First-principles data

We ran DFT (PBEsol) on B20 MnSi (P213) and found that its density of states within about 0.2 eV of the Fermi energy is 0.673 states/eV per atom, its near-E<sub>F</sub> spin polarization is -38.55 % and its largest local magnetic moment (spin contribution) is 0.924 μ_B. In experiments on it, the ordered moment is 0.4 μB (B20, for Mn, approximate, helical ordered state).
We ran DFT (PBE) on Al2AsSb (Pmm2) and found that its hole effective mass (harmonic mean over directions) is 0.295 mₑ.
We ran DFT (PBEsol) on the (11-20) surface of InGaNAs (P3m1) (3.8 Å film) and found that its ionization potential is 5.37 eV.
We ran DFT (PBE) on AgCu<sub>2</sub>Sn (No. 31) (remark: doubtful: it includes the strain energy of another functional's geometry) and found that its E<sub>f</sub> is 0.14 eV atom⁻¹.